First-principles data

formula	space group	system	functional	remark	result
Ir2RhAl3	P4/mmm	neutral Ir vacancy, 24-atom cell, from the pure elements	MACE-MPA-0 (machine-learned potential)	-	energy of formation 1.72 eV
CeSrN2	R-3m	(11-20) facet, 10.8 Å thick film	MACE-MPA-0+D3(BJ) (machine-learned potential)	-	surface energy per unit area 1.43 J/m^2
Y2Pd4GaSn3	C222	Pt substituting for Pd (site 2 of 3), 1 in 12	rev-vdW-DF2	doubtful: it includes the strain energy of another functional's geometry	ΔE_sub -0.09 eV
Pd3Sn	I4/mmm	neutral Sn vacancy, 32-atom cell, Pd-rich	PBEsol	-	energy of formation 1.31 eV